Relaxed structures from a DFT study of N on O's site near the interface of amorphous Al2O3 on amorphous InGaZnO4

They can include metastable forms and reference structures, such as a clean host or a free molecule. Learned potentials proposed many of the starting structures, and made any amorphous part.

A periodic cell (Al104Ga40In40NO315Zn40, charge +4, net moment 1 μB), relaxed in HSE06:
540
Lattice="11 11 0 -11 11 0 0 0 25.6374" pbc="T T T"
Ga -2.665 3.751 0.175
O 0.19 9.895 0.195
O 0.216 20.879 0.201
O -3.442 9.286 0.391
In 2.586 3.91 0.472
O 7.519 9.09 0.545
Ga -2.147 14.072 0.54
In 2.702 14.997 0.489
O -5.352 7.226 0.698
Zn -7.37 11.463 0.707
Zn 3.512 11.572 0.705
O -1.96 5.31 0.966
In 3.486 7.612 1.032
O 1.383 7.675 0.984
In -0.024 16.977 0.998
Ga -5.295 5.362 1.122
In 0.009 6.077 1.066
In -7.458 7.536 1.124
In -1.544 8.922 1.066
O -4.996 14.178 1.116
O -1.893 15.842 1.087
O 1.344 18.631 1.092
In -1.516 19.894 1.083
O 3.829 5.458 1.266
O 5.758 14.282 1.268
Ga -5.389 16.034 1.259
O 3.847 16.439 1.355
O -1.938 2.677 1.526
Zn -0.041 2.875 1.588
O -7.723 9.677 1.602
O 3.228 9.805 1.623
O -7.881 13.204 1.623
O 0.376 0.927 1.687
O 0.45 11.809 1.732
O 2.914 13.246 1.652
Zn -9.583 9.628 1.808
Zn 1.366 9.859 1.83
Zn -4.168 10.204 1.889
Zn 6.884 10.232 1.928
O 0.937 4.439 2.148
O -1.664 13.245 2.129
Zn 0.293 13.751 2.084
O 1.021 15.524 2.108
O -5.695 11.294 2.174
O 5.343 11.304 2.18
O -1.291 7.413 2.525
Ga -5.269 13.018 2.518
Ga 5.776 13.025 2.539
O -1.289 18.279 2.476
O -2.274 10.366 2.604
O 8.808 10.364 2.569
Zn -2.503 5.702 2.812
Zn -2.511 16.558 2.822
O -4.562 5.6 2.89
O -4.581 16.582 2.855
O 4.457 7.757 2.972
Ga 10.363 11.259 3.038
Ga -0.805 11.402 3.03
O -6.651 7.684 3.163
Zn -2.222 2.821 3.423
Ga -8.152 12.987 3.416
O 0.313 9.712 3.477
In -6.785 9.842 3.525
In 4.249 9.925 3.501
Ga 2.848 13.011 3.475
O 0.358 20.64 3.453
O 1.187 6.709 3.641
O 7.146 12.851 3.739
O -3.953 12.795 3.803
O 1.221 17.695 3.763
Ga 1.353 4.846 3.938
Ga -0.183 7.915 3.933
O -4.69 9.452 3.872
O 6.36 9.532 3.932
O 4.599 13.622 3.895
O -6.396 13.68 3.853
Zn -2.294 13.746 3.878
Ga 1.393 15.845 3.944
Ga -0.203 18.827 3.912
Zn 5.053 15.646 3.994
O -8.168 11.309 4.122
O 1.331 13.883 4.065
O -1.78 4.504 4.202
Zn 3.019 7.087 4.2
O 2.876 11.367 4.236
Zn -5.951 15.701 4.152
O 1.615 2.95 4.33
In -4.864 7.364 4.265
In 6.16 7.452 4.262
O -1.774 15.499 4.31
O -1.057 1.41 4.375
Zn 3.026 18.036 4.425
O 3.222 5.148 4.547
In -3.323 10.889 4.608
In 7.763 11.034 4.614
O -1.082 12.267 4.641
O 3.222 16.018 4.588
Zn -9.442 10.06 5.009
Zn 1.548 10.084 4.978
O 3.079 8.825 5.065
O -3.063 17.995 5.136
O -3.095 6.965 5.189
O -7.941 8.837 5.192
Ga -5.32 13.3 5.491
Ga 5.651 13.364 5.549
O -4.744 15.082 5.532
O 6.198 15.136 5.52
Zn 0.042 2.709 5.599
O -0.28 8.039 5.727
Zn 0.082 13.782 5.654
O -0.306 19.032 5.698
O 0.797 4.813 5.807
O 0.847 15.802 5.833
In -2.733 5.008 5.938
O 5.113 6.828 6.02
O -2.129 10.067 6.007
O 8.966 10.164 5.984
In -2.758 16.079 6.005
O -5.954 6.803 6.054
O -4.426 11.831 6.11
O 6.582 11.902 6.106
In 2.708 3.924 6.3
O -6.91 13.23 6.515
In 2.756 15.044 6.461
O 4.083 13.307 6.582
Zn 0.352 6.455 6.676
Zn 0.335 17.46 6.677
In -2.213 8.151 6.798
O -9.991 10.628 6.791
O 0.982 10.644 6.768
In -2.207 19.216 6.755
In 3.928 8.248 6.934
In -7.02 8.262 7.016
Zn 2.764 11.836 7.044
O 1.432 2.441 7.142
O -1.286 2.458 7.122
In -1.037 11.415 7.119
Zn -8.235 11.815 7.082
O -1.275 13.532 7.141
O 1.465 13.485 7.13
O 4.23 10.328 7.326
In 10.006 11.361 7.312
Zn -5.345 5.368 7.378
O -1.509 6.191 7.383
O -6.742 10.325 7.399
Zn -5.388 16.378 7.398
O -1.519 17.247 7.402
O 1.863 7.573 7.567
O 1.861 18.537 7.597
O -3.549 4.438 7.774
O 7.043 8.79 7.837
O -3.567 15.477 7.821
O 3.953 4.442 7.884
O -3.973 8.764 7.89
Ga 0.914 9.148 7.876
In -4.573 10.803 7.898
In 6.403 10.816 7.864
Ga 0.957 20.129 7.891
O 3.997 15.483 8.034
O -0.797 8.873 8.498
O -2.607 11.406 8.546
Ga -6.649 13.692 8.483
O -0.781 19.926 8.482
O 8.355 11.38 8.613
O -4.967 12.918 8.648
In -2.962 13.592 8.566
In 8.036 13.573 8.56
Ga 4.348 13.679 8.557
O 6.029 12.91 8.675
In 0.236 3.057 8.76
In 0.232 14.036 8.783
Zn -2.428 5.525 9.015
O 4.23 8.275 9.04
O 3.289 12.127 9.049
Zn -2.415 16.541 9.044
O -6.762 8.271 9.121
O -7.705 12.15 9.064
Ga 3.874 10.16 9.223
O -0.128 0.991 9.33
O -5.074 6.05 9.287
O 5.891 6.077 9.281
O 1.983 9.689 9.347
Ga -7.109 10.166 9.289
O -0.108 11.989 9.302
O -9.006 9.691 9.368
O -1.538 3.826 9.634
Zn 2.284 7.529 9.58
Zn 2.273 18.523 9.611
In -4.672 8.072 9.71
In 6.308 8.107 9.662
O -1.537 14.841 9.653
O 5.625 10.411 9.921
O 1.624 3.929 9.989
O -5.365 10.441 9.978
Zn -9.389 11.501 9.98
Zn 1.613 11.491 9.986
O 1.626 14.922 9.998
Ga -0.992 7.96 10.134
Ga -1.006 18.989 10.114
O -2.648 7.07 10.23
O -2.668 18.108 10.217
O -6.519 14.41 10.327
Ga 4.712 5.263 10.404
O 0.5 6.957 10.416
O 4.464 14.383 10.393
Ga 4.693 16.247 10.367
O 0.47 17.965 10.411
In -1.663 11.247 10.524
In 9.316 11.273 10.591
Zn 5.987 12.415 10.602
Zn -5.024 12.46 10.585
O -3.08 12.799 10.708
O 7.911 12.824 10.739
O 3.218 6.377 10.791
O 3.192 17.348 10.801
Ga 2.821 3.028 11.137
Ga 2.795 14.031 11.192
O -1.265 9.385 11.328
O -1.262 20.395 11.329
In 1.21 5.364 11.629
O -8.927 12.426 11.564
O 2.07 12.41 11.58
In 1.178 16.363 11.629
In -1.842 3.137 11.713
In -1.848 14.099 11.72
O -7.558 9.319 11.805
O 3.431 9.321 11.807
O -5.592 5.888 12.033
O 5.433 5.904 12.049
Zn -3.484 6.391 12.005
Ga -6.766 7.474 11.99
Ga 4.243 7.492 11.992
O -5.053 8.404 11.977
O 5.945 8.43 11.982
Zn -3.477 17.394 11.995
O -0.029 3.715 12.3
Zn -5.911 10.319 12.264
Zn 5.056 10.312 12.314
O -5.825 12.244 12.288
O 5.189 12.222 12.306
O -0.025 14.682 12.295
O -0.919 1.063 12.49
O 2.822 4.208 12.517
O -2.909 4.673 12.496
O -0.928 12.027 12.471
O -2.89 15.673 12.482
O 2.771 15.208 12.575
Ga 0.891 1.288 12.933
Ga 0.876 12.244 12.938
Ga -1.188 8.954 13.149
Ga -1.181 19.948 13.141
O -2.683 7.797 13.282
Ga -8.684 9.12 13.274
Ga 2.305 9.102 13.273
O -2.671 18.785 13.283
Zn 4.331 4.859 13.447
O 0.551 8.294 13.424
Zn 4.331 15.852 13.441
O 0.563 19.307 13.423
O 3.252 7.353 13.506
O 3.248 18.359 13.511
O 0.521 16.654 13.643
O 0.604 5.646 13.657
Ga -5.05 13.033 13.701
Ga 5.958 13.026 13.718
Ga -4.305 8.461 13.817
Ga 6.71 8.469 13.809
O -9.456 10.784 13.782
O 1.535 10.756 13.801
O -3.185 13.212 13.771
O 7.817 13.219 13.812
O -5.121 14.836 14.041
Al 0.067 4.035 14.103
Al -3.272 4.097 14.117
O -4.731 10.214 14.056
O 6.29 10.218 14.071
O 5.866 14.828 14.051
Al 0.059 15.012 14.09
Al -3.268 15.093 14.098
O 0.831 2.428 14.329
O 0.773 13.375 14.343
O -1.464 10.01 14.632
O 9.517 10.021 14.598
Al 0.652 7.019 14.667
Al 0.652 18.022 14.655
In -1.698 12.11 14.788
In 9.311 12.123 14.81
O -1.572 3.873 14.867
O -1.582 14.825 14.86
O -3.562 5.604 15.091
O -7.91 9.262 15.078
O 3.131 9.264 15.061
O -3.531 16.596 15.092
O -5.287 7.625 15.238
O 5.742 7.619 15.233
O 4.123 5.718 15.333
Al -7.372 7.53 15.317
Al 3.636 7.533 15.312
O -5.675 12.469 15.38
O 5.342 12.461 15.403
O 4.106 16.706 15.353
Al -9.071 10.509 15.511
Al 1.942 10.468 15.533
O -0.789 7.282 15.631
Al -4.819 10.947 15.661
Al 6.213 10.947 15.678
O -0.764 18.325 15.651
O 3.066 3.42 15.774
O 1.982 6.809 15.757
O 3.054 14.395 15.793
Al -5.186 16.729 15.829
O 1.972 17.778 15.751
Al -5.203 5.721 15.852
O 0.691 4.284 16.01
Al -2.351 6.529 16.041
O 0.672 15.258 15.971
Al -2.327 17.55 16.019
Al 1.398 2.538 16.051
Al 2.457 5.076 16.066
Al -1.156 9.013 16.139
Al 1.391 13.513 16.052
Al 2.437 16.046 16.068
Al -1.17 20.07 16.117
O 7.844 11.35 16.247
O -3.189 11.378 16.212
O -2.832 8.276 16.334
O 8.177 8.283 16.326
O 0.531 9.662 16.301
O -8.753 12.016 16.271
O 2.225 11.992 16.268
O 0.496 20.766 16.295
Al -6.4 13.803 16.372
Al 4.595 13.783 16.395
O -0.486 1.917 16.481
O -0.494 12.895 16.532
Al -1.198 3.618 16.675
Al -1.18 14.615 16.654
O -5.462 9.772 16.796
O 5.564 9.769 16.798
O -5.258 15.139 16.772
O 5.714 15.134 16.805
Al -4.491 8.234 16.932
Al 6.518 8.229 16.925
O -2.064 5.201 17.214
O 8.061 13.88 17.24
O -2.003 16.222 17.198
O -7.065 7.692 17.288
O 3.98 7.685 17.282
O -2.907 13.889 17.269
O -4.372 6.414 17.388
O -4.34 17.401 17.387
Al -3.736 4.396 17.624
Al -3.716 15.418 17.587
O -8.235 10.228 17.744
O 2.776 10.196 17.709
O 2.539 5.24 17.839
Al -6.805 9.334 17.84
Al 4.216 9.328 17.826
Al -3.116 12.214 17.757
Al 7.891 12.227 17.778
O 4.263 12.949 17.903
O -6.706 12.983 17.891
O 2.409 16.216 17.854
O 1.557 2.617 18.019
Al 1.043 9.584 17.994
O 1.541 13.582 18.027
Al 1.028 20.677 17.981
Al -8.343 12.097 18.1
Al 2.625 12.055 18.096
Al 2.764 6.899 18.337
Al 2.677 17.896 18.276
O -0.838 9.096 18.386
O 1.307 18.988 18.379
O -0.87 20.209 18.379
O -0.651 3.566 18.479
Al -0.124 12.777 18.54
O -0.613 14.601 18.465
Al -0.095 1.851 18.616
O 1.397 7.976 18.565
O -4.521 11.585 18.646
Al 1.2 4.332 18.654
O -4.27 8.525 18.711
O 6.762 8.517 18.703
O 6.474 11.599 18.656
O -1.701 11.826 18.732
O 9.325 11.924 18.749
Al 1.163 15.262 18.741
O -10.14 11.248 18.805
O 0.863 11.18 18.755
O 0.154 5.771 18.9
Al -3.765 17.823 19.142
Al -0.323 18.586 19.111
Al -1.524 5.09 19.193
Al -3.797 6.812 19.15
Al -0.291 7.46 19.236
Al -1.55 16.064 19.176
O -3.545 4.808 19.341
O -2.049 6.878 19.323
O -3.486 15.808 19.305
O 0.194 16.812 19.259
O -2.006 17.874 19.289
Al -5.887 12.576 19.42
Al 5.081 12.559 19.436
O -6.451 9.39 19.639
O 4.583 9.378 19.613
Al -1.531 10.278 19.562
Al 9.517 10.402 19.594
Al 6.398 10.005 19.744
Al -4.622 9.999 19.767
O 3.531 6.787 19.949
O 3.298 11.931 19.879
O -7.631 11.954 19.872
O 3.384 17.746 19.902
O 2.021 4.264 20.32
O -5.09 6.437 20.337
O 0.407 12.856 20.346
O 0.551 1.991 20.417
O 6.046 6.454 20.422
O 8.015 10.258 20.428
O -5.03 13.896 20.403
O 5.949 13.872 20.379
O 1.862 15.128 20.422
O -3 10.132 20.479
Al 0.986 11.154 20.625
Al -6.221 7.781 20.718
Al -9.971 11.275 20.676
Al 4.91 7.817 20.761
O 2.131 9.73 20.834
Al -4.737 15.698 20.831
Al 6.123 15.686 20.767
O 0.081 18.853 20.806
O -1.212 4.729 20.911
O -8.895 9.825 20.851
Al -7.218 10.55 20.921
Al 3.768 10.513 20.857
O -5.385 11.422 20.888
O 5.522 11.391 20.887
O -1.171 15.622 20.892
O 0.12 7.487 20.964
O -0.519 10.271 20.963
O 10.46 10.538 21.035
Al 2.868 16.473 21.03
Al 3.035 5.519 21.074
Al -0.11 17.09 21.28
O 6.245 8.892 21.425
Al 1.429 3.036 21.461
O -4.877 8.816 21.467
Al 1.182 13.875 21.489
O 4.323 15.601 21.631
Al 1.679 8.131 21.715
Al -4.453 12.766 21.697
Al 6.632 12.774 21.682
Al 1.625 19.243 21.69
O 4.477 4.71 21.774
Al 0.08 5.782 21.765
O -7.477 8.144 22.007
O 1.585 17.291 21.952
O 1.851 6.31 22.106
O 3.715 8.21 22.073
Al -3.404 9.51 22.078
Al 7.588 9.811 22.072
O 8.253 13.474 22.134
O -2.713 13.039 22.202
Al -1.865 14.637 22.181
O -3.527 15.695 22.151
O -3.866 4.872 22.306
Al -2.136 4.26 22.353
O 0.995 11.414 22.444
O -9.916 11.517 22.518
O -8.198 13.484 22.529
O 0.549 4.027 22.582
O 2.609 13.479 22.552
O -1.257 17.457 22.631
Al -0.387 10.141 22.749
O -7.094 10.907 22.732
O -0.045 14.25 22.676
Al -0.398 21.48 22.818
O -1.927 8.973 22.873
O 3.785 10.817 22.897
O 7.153 11.35 22.934
Al 4.109 14.356 22.876
O -1.215 5.926 23.03
O 9.042 9.441 22.988
O 5.439 13.177 22.971
Al -6.76 14.424 22.97
O -3.931 10.946 23.139
O -5.295 13.42 23.105
O 0.801 8.832 23.216
Al -8.452 11.874 23.337
Al 2.361 11.893 23.338
O 0.528 19.82 23.257
Al -2.766 16.726 23.36
Al -1.306 18.92 23.538
O -6.01 6.444 23.643
Al -6.899 7.893 23.633
Al 3.953 9.057 23.555
Al -4.469 5.753 23.725
Al -1.739 7.413 23.725
Al 5.478 11.349 23.682
Al -5.644 10.751 23.76
Al -2.642 12.094 23.752
Al 8.598 12.75 23.756
O -1.844 15.315 23.983
O -3.141 18.331 24.007
O -1.62 3.57 24.107
O 5.599 9.486 24.098
O -1.101 11.297 24.061
O 10.016 11.676 24.137
O -3.444 7.16 24.155
Al 0.156 3.908 24.259
O -5.675 9.075 24.268
Al -0.146 14.812 24.302
N 5.488 6.191 24.591
O 4.141 14.609 24.621
O -6.828 14.461 24.733
O 2.77 19.05 24.733
O 2.874 8.527 24.788
Al 6.698 8.328 24.871
Al 1.021 8.454 24.973
O -8.84 11.474 24.976
O 1.903 11.866 24.994
O 7.419 13.225 24.983
Al -5.237 13.471 25.002
Al 1.043 19.394 25.023
O 1.078 5.111 25.148
O -5.843 11.806 25.123
O -3.33 13.11 25.056
O 1.029 15.816 25.086
O -4.729 16.259 25.091
O -4.338 4.707 25.176
O -0.731 7.641 25.16
Al -4.475 8.161 25.19
O 4.995 12.044 25.197
Al 5.687 13.734 25.162
O -0.676 18.564 25.179
O 0.655 2.582 25.319
O -0.428 13.481 25.444
Al 0.442 0.759 25.465
Al 0.184 11.719 25.473
O 5.465 7.211 25.577
